Calculated properties

* Sr6Te3SeS2 (C2/m): r2SCAN+rVV10 shifted to the HSE06 gap n(0) 2.25, electronic contribution to the dielectric constant 5.04, refractive index n (λ = 589 nm) 2.38, long-wavelength birefringence 0.008, optical birefringence at 589 nm 0.001, direct optical absorption onset E_onset at 1 μm⁻¹ 3.12 eV
* Rh2HfSr (P4/mmm): DFT (r2SCAN) electric field gradient (EFG) V_zz at strontium nuclei -9.50 ×10²¹ V/m², strontium electric field gradient (EFG) asymmetry parameter 0.00, magnitude of C_Q(Sr) 70.1 MHz, highest Sr NQR frequency 11.7 MHz, electric field gradient (EFG) V_zz at hafnium nuclei 3.02 ×10²¹ V/m², hafnium electric field gradient (EFG) asymmetry parameter 0.00